Calculated properties

According to NEVPT2, lithium scandium oxide (LiScO2) [I4_1/amd] has an energy of Cr³⁺'s ⁴T2 band of 2.011 eV and an energy of Cr³⁺'s ⁴T1(F) band of 3.03 eV.